Simulation summary

[r²SCAN] a-InGaZnO4 (low density, 5.53 g/cc), Zn atom (bonded to 3 O; 3.13 Å from the defect) at an O vacancy (charge +2; the missing O was bonded to 1 Ga and 3 Zn; nearest metals Ga at 2.3 Å, Zn at 2.6 Å, Zn at 3.1 Å, Zn at 3.5 Å and Ga at 3.6 Å) (remark: not checked against measurements; a learned potential made the glass; without the cell's charged background, about 0.2 eV higher per unit of positive charge; with the core hole its sign may differ): initial-state contribution to the Zn 1s binding energy shift from the average over Zn atoms in the defect-free film = 0.86 eV, defect-induced initial-state shift in the Zn 1s binding energy of the same atom = -0.25 eV